DFT (r2SCAN) gives CoNi₃B₄ in Cm, no. 8 a mean separation ⟨d⟩ between nickel and its 7 closest neighbors of 2.137 Å and a mean separation ⟨d⟩ between cobalt and its 7 closest neighbors of 2.121 Å.